Computed values

At the r2SCAN meta-GGA level, Y5Ge3C (space group P63/mcm, no. 193) shows a wavelength of the reflectance dip of 670 nm and a reflectivity at the bottom of the spectral dip of 40 %.
According to r2SCAN meta-GGA, YPdAuSn (space group F-43m) has a wavelength of the reflectance dip of 400 nm and a reflectivity at the bottom of the spectral dip of 32 %.
According to r2SCAN meta-GGA, In3Pd2RhLa3 (space group P-62m, no. 189) has a wavelength of the reflectance dip of 420 nm and a reflectivity at the bottom of the spectral dip of 43 %.
According to r2SCAN meta-GGA, AlCa2Ge2 (space group P4/mbm, no. 127) has a wavelength of the reflectance dip of 700 nm and a reflectivity at the bottom of the spectral dip of 43 %.
According to r2SCAN meta-GGA, Ga5PdBa2 (space group Cmcm, no. 63) has a wavelength of the reflectance dip of 440 nm and a reflectivity at the bottom of the spectral dip of 51 %.
At the r2SCAN meta-GGA level, Zn4Mg2Ba3 (space group C2/m, no. 12) shows a wavelength of the reflectance dip of 520 nm and a reflectivity at the bottom of the spectral dip of 47 %.
At the r2SCAN meta-GGA level, Ir7Ca4As6 (space group Im-3m, no. 229) shows a wavelength of the reflectance dip of 500 nm and a reflectivity at the bottom of the spectral dip of 41 %.
According to r2SCAN meta-GGA, RhNb2Ti (space group P4mm, no. 99) has a wavelength of the reflectance dip of 460 nm and a reflectivity at the bottom of the spectral dip of 52 %.
According to r2SCAN meta-GGA, AlAuLu (space group P-62m, no. 189) has a wavelength of the reflectance dip of 460 nm and a reflectivity at the bottom of the spectral dip of 47 %.
According to r2SCAN meta-GGA, Cu3Al (space group R-3m) has a wavelength of the reflectance dip of 470 nm and a reflectivity at the bottom of the spectral dip of 41 %.
At the r2SCAN meta-GGA level, In2MgLa (space group Fm-3m, no. 225) shows a wavelength of the reflectance dip of 480 nm and a reflectivity at the bottom of the spectral dip of 56 %.
According to r2SCAN meta-GGA, IrRhBaAs2 (space group I-4m2, no. 119) has a wavelength of the reflectance dip of 480 nm and a reflectivity at the bottom of the spectral dip of 36 %.
According to r2SCAN meta-GGA, SnIn7Sr2 (space group P-4m2, no. 115) has a wavelength of the reflectance dip of 610 nm and a reflectivity at the bottom of the spectral dip of 57 %.
At the r2SCAN meta-GGA level, Ir2Ti2Mg (space group P4/mbm, no. 127) shows a wavelength of the reflectance dip of 420 nm and a reflectivity at the bottom of the spectral dip of 48 %.
According to r2SCAN meta-GGA, Ga3Rh2Y (space group P6/mmm, no. 191) has a wavelength of the reflectance dip of 610 nm and a reflectivity at the bottom of the spectral dip of 40 %.
According to r2SCAN meta-GGA, Pt3PdBa4 (space group Pmm2, no. 25) has a wavelength of the reflectance dip of 430 nm and a reflectivity at the bottom of the spectral dip of 41 %.
At the r2SCAN meta-GGA level, MnVTiN (space group I4mm, no. 107) shows a wavelength of the reflectance dip of 490 nm and a reflectivity at the bottom of the spectral dip of 48 %.
According to r2SCAN meta-GGA, CuMgSi (space group C2/m, no. 12) has a wavelength of the reflectance dip of 520 nm and a reflectivity at the bottom of the spectral dip of 52 %.
At the r2SCAN meta-GGA level, ZnIrFeTa (space group F-43m, no. 216) shows a wavelength of the reflectance dip of 460 nm and a reflectivity at the bottom of the spectral dip of 45 %.
At the r2SCAN meta-GGA level, Co3Mn3Si2 (space group R3m, no. 160) shows a wavelength of the reflectance dip of 460 nm and a reflectivity at the bottom of the spectral dip of 45 %.
According to r2SCAN meta-GGA, IrZr4Si (space group P4/mcc, no. 124) has a wavelength of the reflectance dip of 450 nm and a reflectivity at the bottom of the spectral dip of 43 %.
At the r2SCAN meta-GGA level, GaRhV (space group P63/mmc, no. 194) shows a wavelength of the reflectance dip of 740 nm and a reflectivity at the bottom of the spectral dip of 59 %.
According to r2SCAN meta-GGA, GaCuMn (space group P63/mmc, no. 194) has a wavelength of the reflectance dip of 510 nm and a reflectivity at the bottom of the spectral dip of 50 %.
According to r2SCAN meta-GGA, Sn4Y5 (space group P63/mcm, no. 193) has a wavelength of the reflectance dip of 420 nm and a reflectivity at the bottom of the spectral dip of 40 %.
According to r2SCAN meta-GGA, CaMn2C2 (space group I4/mmm) has a wavelength of the reflectance dip of 410 nm and a reflectivity at the bottom of the spectral dip of 27 %.
According to r2SCAN meta-GGA, AgIrLa2C (space group P4/mmm, no. 123) has a wavelength of the reflectance dip of 560 nm and a reflectivity at the bottom of the spectral dip of 45 %.
At the r2SCAN meta-GGA level, Zr2CSe (space group R3m, no. 160) shows a wavelength of the reflectance dip of 460 nm and a reflectivity at the bottom of the spectral dip of 33 %.
According to r2SCAN meta-GGA, In16Co3Zr4 (space group P4/mmm, no. 123) has a wavelength of the reflectance dip of 560 nm and a reflectivity at the bottom of the spectral dip of 52 %.
According to r2SCAN meta-GGA, SnZn2 (space group Imm2, no. 44) has a wavelength of the reflectance dip of 580 nm and a reflectivity at the bottom of the spectral dip of 74 %.
At the r2SCAN meta-GGA level, ZnCuPtTi (space group F-43m, no. 216) shows a wavelength of the reflectance dip of 410 nm and a reflectivity at the bottom of the spectral dip of 35 %.
According to r2SCAN meta-GGA, BiAgPd2 (space group Fm-3m, no. 225) has a wavelength of the reflectance dip of 650 nm and a reflectivity at the bottom of the spectral dip of 38 %.
At the r2SCAN meta-GGA level, Ba3In4Ge4 (space group Immm) shows a wavelength of the reflectance dip of 570 nm and a reflectivity at the bottom of the spectral dip of 55 %.